[HSE06 (partly with r2SCAN force constants) + T-matrix and Boltzmann transport] zincite (zinc oxide), B substituting for O, q = +3, B relaxed off-site to a vacancy–interstitial-like geometry, no electron–phonon scattering, isotropic average (remark: the same calculation in r2SCAN missed its lab check on dopants that give free carriers; the defect's scattering is probably a little low; from a small supercell, whose images affect the defect strongly; the force constants are rough): κ_ph (T = 300 K, n_def = 1 × 10¹⁷ cm⁻³) = 53.9 W/mK, κ_lat(300 K) at a defect concentration of 1×10¹⁸ cm⁻³ = 51.9 W/mK, κ_L at 300 K with 1 × 10¹⁹ defects/cm³ = 41.3 W/mK, κ_ph (T = 300 K, N_def = 1 × 10²⁰ cm⁻³) = 20.1 W/mK, lattice thermal conductivity at 300 K for a defect concentration of 1 × 10²¹ cm⁻³ = 6.73 W/mK
[HSE06 (partly with r2SCAN force constants) + T-matrix and Boltzmann transport] wurtzite indium nitride [No. 186], Ta substituting for In, direction-averaged, q = +2, n_def = 1e20 cm⁻³, carrier-phonon scattering not included (remark: the same calculation in r2SCAN missed its lab check on dopants that give free carriers; the defect's scattering is probably a little low; from a small supercell, whose images affect the defect strongly): κ_lat at 300 K with boundary scattering (L = 20 nm) = 10.7 W/mK, κ_lat at 300 K with boundary scattering (L = 100 nm) = 25.0 W/mK, κ_lat at 300 K with boundary scattering (L = 1000 nm) = 48.3 W/mK
[PBEsol (partly with r2SCAN force constants) + T-matrix and Boltzmann transport] 3C-silicon carbide [No. 216], Fe substituting for C, net charge +3, 3 unpaired e⁻, Fe relaxes off-site to a V-Fe_i-like complex, no scattering by free electrons or holes (remark: the same calculation in r2SCAN missed its lab check on dopants that give free carriers; the defect's scattering is probably a little low; leaves out scattering by the defect's spin or reorientation; may not be converged in the phonon mesh; from a small supercell, whose images affect the defect strongly): κ_ph (T = 300 K, n_def = 1 × 10¹⁷ cm⁻³) = 480 W/mK, κ_lat(300 K) at a defect concentration of 1×10¹⁸ cm⁻³ = 455 W/mK, κ_L at 300 K with 1 × 10¹⁹ defects/cm³ = 335 W/mK, κ_ph (T = 300 K, N_def = 1 × 10²⁰ cm⁻³) = 160 W/mK
[r2SCAN + T-matrix and Boltzmann transport] cubic diamond (carbon), Ca at a substitutional site, N_defect = 1E+20 cm-3, zero defect charge (remark: this method missed its lab check; rough, as its electronic state depends on the k-points; sensitive to a small gap between the defect's levels): κ_lat at 300 K with boundary scattering (L = 20 nm) = 58.1 W/mK, κ_lat at 300 K with boundary scattering (L = 100 nm) = 141 W/mK, κ_lat at 300 K with boundary scattering (L = 1000 nm) = 243 W/mK